Computed values

At the r2SCAN with HSE06 band edges level, N on O's site in RbH2PO3 (space group P21/c) (site 4e at 0.33 0.13 0.76) shows a zero phonon line (electron capture at charge 0) of 4.20 eV, a relaxation energy (electron capture at charge 0) of 1.41 eV, a mean phonon energy (electron capture at charge 0) of 89 meV, a classical barrier to nonradiative capture (electron capture at charge 0) of 1.37 eV, an emission peak if radiative (electron capture at charge 0) of 2.78 eV and an emission width at 300 K (electron capture at charge 0) of 0.86 eV.